Computed values

Within rev-vdW-DF2, a parallel bilayer of HfSe2 on ZrSe2 midway between AbC AbC and AbC BcA stacking (sites lettered from the bottom, anions in capitals, strained to a common lattice) (remark: not checked against measurements; sensitive to the choice of valence shells) is found to have a ΔE relative to AbC AbC stacking of 33.54 meV per unit cell and an interlayer distance between facing atomic planes of 3.174 Å.

a parallel bilayer of SnSe2 with its upper layer shifted 1/6 of the cell's long diagonal from AbC CaB stacking (sites lettered from the bottom, anions in capitals, AbC AbC is at 1/3) was studied in r2SCAN+rVV10 (remark: not checked against measurements), where its ΔE relative to AbC AbC stacking equals 55.76 meV per unit cell and its interlayer distance between facing atomic planes equals 3.560 Å.